DFT results

Calculations on tetragonal K3CrO8 (space group I-42m, #121) with OFR2 yield a maximum spin magnetic moment on a single atom of 1.130 μB. Calculations on a neutral Nb vacancy (site 1 of 5) in Nb12MoAl3 (space group Pmmm) (32-atom cell, from the pure elements) with r2SCAN+D3(BJ)-ATM yield a defect formation enthalpy ΔHf of 3.36 eV. Calculations on a sheet of Eu3Bi2S4F4 (space group I4/mmm) (1 layer) with r2SCAN+D3(BJ) yield a formation enthalpy of -2.52 eV per atom. Calculations on monoclinic MoWNi4Si6 (space group Pm, #6) with optPBE-vdW yield an electronic DOS in a window of about ±0.4 eV centered on the Fermi energy of 0.281 states/eV per atom and an energy of mixing ΔE_mix (reference states: MoNi2Si3 and WNi2Si3, both in space group Pmc21) of -0.176 meV/atom. With MACE-MPA-0 (machine-learned potential), we obtain for tetragonal Co2NiAl (space group I-4m2, #119) a cell volume per atom of 11.4 Å3/atom. Calculations on a neutral V_{Na} center in monoclinic NaNiSO4F (space group C2/c, #15) (32 atoms/cell) with DFT (PBEsol) (remark: not the ground state) yield a net spin magnetization integrated over the cell of 7 μB and a maximum spin magnetic moment on a single atom of 1.488 μB. With r2SCAN+SOC, we obtain for a Sn_{Si} center in monoclinic Pt3Si (1 out of 8) (remark: doubtful: it includes the strain energy of another functional's geometry) a ΔE_sub of 1.26 eV. Calculations on the (010) face of monoclinic InAl4PAs4 (space group Cm, #8) (d_slab = 8.1 Å) with HSE06 hybrid DFT yield a computed smallest direct gap of 2.130 eV.